Calculated properties

formula & symmetry & system & method & remark & result \\
\hline
nickel carbodiimide & Cmcm & neutral C_Ni center, 32-atom cell, from the pure elements & r²SCAN & doubtful: it includes the strain energy of another functional's geometry & formation enthalpy 4.20 eV \\
C9Ge5Si2 & Pm & - & HSE & - & average DOS within approximately ±0.4 eV of the Fermi level 0.067 states/eV per atom \\